First-principles data

SiO2: α-quartz with 1 C and 3 N added, and 2 O removed, structure 35a03a was studied in PBEsol, where its ΔE vs. initial structure equals 2.31 eV. Si: the Si(001) surface with 1 C and 2 H added, and 2 Si removed, structure 1a4b98 was studied in r²SCAN, where its ΔE vs. initial structure equals -1.98 eV.